DFT results

2H-MoS2 (P63/mmc), C on S's site next to F on S's site, 2H polytype, at the measured lattice, charge -1, atom: F with 3 Mo at 2.23 to 2.79 Å, 1 C at 2.51 Å and 2 S at 2.87 Å, part of the defect | PBEsol ΔSCF on r2SCAN geometries (remark: such values missed their lab check, which had only other elements) | F 1s core-level binding energy shift relative to substitutional F on the S site in charge state -1 -0.26 eV
bare C54-TiSi2(001), F atom (bonded to C; one of 2 alike) of intact adsorbed CHF3, coverage 0.64 per nm² | PBEsol ΔSCF on r2SCAN+rVV10 geometries (remark: not checked against measurements; the thin slab distorts; the surface is metastable, as it has a lower form) | F 1s core-level shift (CLS) from F bound to C in gas-phase CHF3 after conversion to the vacuum scale by adding the adsorbate-free surface's work function -1.34 eV
bare α-Al2O3(0001), F atom (bonded to B, and to Al of the surface) of intact adsorbed BF3, coverage 0.73 per nm² | PBEsol ΔSCF on r2SCAN+rVV10 geometries (remark: not checked against measurements; partly dissociated, with a bond stretched by over 18%) | F 1s XPS chemical shift referenced to the F atom bonded to B in the free BF3 molecule -2.84 eV
clean Rh(111), F atom (bonded to 2 Rh of the surface) of reacted ClF3 (split into Cl (on Rh) and 3 × F (on Rh)), θ = 1.01 nm⁻² | RPBE ΔSCF on r2SCAN+rVV10 geometries (remark: not checked against measurements; other products may be lower) | shift in fluorine 1s binding energy, referred to the vacuum level by adding the adsorbate-free surface's work function, from the average for nonequivalent Cl-bonded F atoms in ClF3 vapor -5.52 eV
clean (-111) face of HfO2 in the monoclinic phase, F atom (in C5HF6O2; bonded to C; F-C 1.34 Å; one of 3 alike) of reacted hexafluoroacetylacetone (enol) (split into C5HF6O2 (on Hf) and H (on O)), θ = 0.76 nm⁻² | PBEsol ΔSCF on r2SCAN+rVV10 geometries (remark: not checked against measurements; other products may be lower) | F 1s CLS w.r.t. the C-bound F site of gas-phase H(hfac) (heavy-neighbour distance 1.34 Å) -0.95 eV
InGaZnO4 (indium gallium zinc oxide) (P2/m), substitutional fluorine on the oxygen site complexed with an interstitial fluorine atom (F_O–F_i), Ga and Zn ordered in rows, charge 0, on the O site with 2 Ga at 1.89 to 1.90 Å and 2 Zn at 1.99 to 2.34 Å, atom: F with 2 Ga at 1.83 to 1.98 Å and 1 F at 2.24 Å, part of the defect | HSE06 ΔSCF on r2SCAN geometries (remark: such values missed their lab check, which had only other elements) | F 1s core-level binding energy shift relative to substitutional F on the O site in charge state +1 -0.65 eV
bare Co(0001), F atom (bonded to 3 Co of the surface) of the adsorbed product of the step MoF6 → MoF5* + F*, coverage 1.19 per nm² | PBEsol ΔSCF on r2SCAN+rVV10 geometries (remark: not checked against measurements; the product may have lower forms) | F 1s core-level shift (CLS) from F bound to Mo in gas-phase MoF6 after conversion to the vacuum scale by adding the adsorbate-free surface's work function -4.19 eV
bare, unpassivated (110) RuAl, F atom (bonded to Mo, and to Al of the surface; F-Mo 2.09 Å, F-surface Al 1.85 Å; one of 2 alike) of intact adsorbed MoF6, θ = 1.00 nm⁻² | r2SCAN ΔSCF on r2SCAN+rVV10 geometries (remark: not checked against measurements; partly dissociated, with a bond stretched by over 18%; at best metastable, as a reacted form is lower) | F 1s core-level shift (CLS) from F bound to Mo in gas-phase MoF6 after conversion to the vacuum scale by adding the adsorbate-free surface's work function -3.61 eV | F 1s XPS shift due to initial-state effects, relative to Mo-bound F in MoF6 vapor, after adding the work function of the surface without adsorbate -1.30 eV | F 1s final-state shift (screening part only) vs. Mo-bonded F in MoF6(g), after adding the adsorbate-free surface work function -2.31 eV